First-principles data

We ran DFT (PBEsol) on YScAl2N4 in I-4m2 and found that its E_f is -1.44 eV atom⁻¹.
We ran HSE06 hybrid DFT on ordered Sr0.5Ca0.5O2 in #5 and found that its E_f is -1.99 eV atom⁻¹.
We ran DFT (PBEsol) on Mo5Cu in C2/m and found that its E_f is 0.31 eV atom⁻¹.
We ran HSE06 hybrid DFT on Sc2Te3 in #167 (remark: doubtful: it includes the strain energy of another functional's geometry) and found that its E_f is -1.42 eV atom⁻¹.
We ran MS0 on ZrPdSi in #186 and found that its E_f is -0.88 eV atom⁻¹.
We ran rev-vdW-DF2 on AgAuNiIn in #156 and found that its E_f is 0.11 eV atom⁻¹.
We ran r2SCAN meta-GGA on WGe2 in P6222 and found that its E_f is 0.22 eV atom⁻¹.
When CaAuGe2 in #63 is calculated with DFT (PBEsol), the E_f is -0.51 eV atom⁻¹.
When CaLa2ZrO6 in #146 is calculated with HSE06 hybrid DFT, the E_f is -3.53 eV atom⁻¹.
We ran LAK on In5As3S3 in #25 (remark: doubtful: it includes the strain energy of another functional's geometry) and found that its E_f is -0.61 eV atom⁻¹.
We ran DFT (PBEsol) on TiIrGa5 in #123 and found that its E_f is -0.40 eV atom⁻¹.
We ran SevenNet-0 (machine-learned potential) on Hg3Zn3Se4Te2 in #156 and found that its E_f is -0.39 eV atom⁻¹.
When Mn2FeGa in P4/mmm is calculated with MACE-MPA-0 (machine-learned potential), the E_f is -0.08 eV atom⁻¹.
When U3ReO12 in #229 is calculated with r2SCAN meta-GGA, the E_f is -2.84 eV atom⁻¹.
When RbNaAg2Se2 in #12 is calculated with DFT (PBEsol), the E_f is -0.51 eV atom⁻¹.
When Pb4SnSTe4 in #107 is calculated with r2SCAN meta-GGA, the E_f is -0.46 eV atom⁻¹.
When Cd2LaRh in #63 is calculated with r2SCAN meta-GGA, the E_f is -0.57 eV atom⁻¹.
We ran r2SCAN meta-GGA on Ba2TiGeO6 in #123 and found that its E_f is -2.93 eV atom⁻¹.
We ran DFT (PBEsol) on Ta4InSnC2 in #187 and found that its E_f is -0.45 eV atom⁻¹.
We ran PET-OMAD-S (machine-learned potential) on PtZn8 in #139 and found that its E_f is -0.17 eV atom⁻¹.
When PaRu2In in Fm-3m is calculated with DFT (PBEsol), the E_f is -0.33 eV atom⁻¹.
When CsAuHgSe2 in #67 is calculated with DFT (PBEsol), the E_f is -0.53 eV atom⁻¹.
We ran HSE06 hybrid DFT on wolframite-type GaTaO4 and found that its E_f is -2.53 eV atom⁻¹.
When La2Ni4InSi3 in #115 is calculated with HSE06 hybrid DFT (remark: doubtful: it includes the strain energy of another functional's geometry), the E_f is -0.68 eV atom⁻¹.